First-principles data

underdense amorphous InGaZnO4 of density 5.53 g/cm³, O atom (neighbours Ga at 1.76 Å (which has 4 O), Ga at 1.79 Å (4 O)), non-defective cell, melt-quench realization 5 by DFT-r2SCAN (remark: not checked against measurements; a learned potential made the glass) => initial-state O 1s binding-energy shift (relative to its element's mean in the defect-free film) -0.94 eV
amorphous mixed oxide of indium, gallium and zinc in the atomic proportions 2:1:1, O atom (bonded to 1 In, 2 Ga and 1 Zn; 3.89 Å from the defect) at interstitial H (charge -1; as a hydroxyl; nearest metals In at 2.6 Å, In at 2.7 Å, Zn at 2.8 Å, Ga at 2.8 Å and Zn at 3.2 Å) by DFT-r2SCAN (remark: not checked against measurements; a learned potential made the glass; it may ionize in a larger cell; metals trap two of the electrons, and in HSE06 such forms are almost never as stable as charge +1; without the cell's charged background, about 0.2 eV higher per unit of positive charge; with the core hole its sign may differ) => initial-state O 1s binding-energy shift (relative to its element's mean in the defect-free film) 0.49 eV, initial-state O 1s binding-energy shift (relative to the same atom without the defect) 0.04 eV
amorphous mixed oxide of indium, gallium and zinc in the atomic proportions 3:1:2, O atom (bonded to 3 In and 1 Ga; 3.04 Å from the defect) at interstitial H (charge -1; as H on metal; nearest metals In at 1.8 Å, Zn at 1.8 Å, In at 2.8 Å, Zn at 2.8 Å and Zn at 3.0 Å) by DFT-r2SCAN (remark: not checked against measurements; a learned potential made the glass; usually not the lowest form at this charge; includes a lasting rearrangement of the glass; without the cell's charged background, about 0.2 eV higher per unit of positive charge; with the core hole its sign may differ) => initial-state O 1s binding-energy shift (relative to its element's mean in the defect-free film) -0.20 eV, initial-state O 1s binding-energy shift (relative to the same atom without the defect) 0.04 eV